r2SCAN + Boltzmann transport with a constant mean free path run on TaRh2 [Pnma], r2SCAN structure, axes b < a < c (remark: not checked against measurements) finished: transverse orbital magnetoresistance ratio averaged over three axes for field times mean free path of 100 T nm = 2.7 %, transverse orbital magnetoresistance ratio averaged over three axes for field times mean free path of 1000 T nm = 83 %, longitudinal orbital magnetoresistance Δρ/ρ at Bℓ = 100 T nm, averaged over three axes = 0.99 %, longitudinal orbital magnetoresistance Δρ/ρ at Bℓ = 1000 T nm, averaged over three axes = 19 %
LAK + Boltzmann transport with a constant mean free path run on RhZr2 [I4/mcm, No. 140], DFT-r2SCAN optimised crystal structure (remark: not checked against measurements; the lattice has imaginary phonons at 295 K in one or more functionals) finished: transverse orbital magnetoresistance ratio averaged over three axes for field times mean free path of 100 T nm = 2.0 %, transverse orbital magnetoresistance ratio averaged over three axes for field times mean free path of 1000 T nm = 54 %, longitudinal orbital magnetoresistance Δρ/ρ at Bℓ = 100 T nm, averaged over three axes = 0.94 %, longitudinal orbital magnetoresistance Δρ/ρ at Bℓ = 1000 T nm, averaged over three axes = 19 %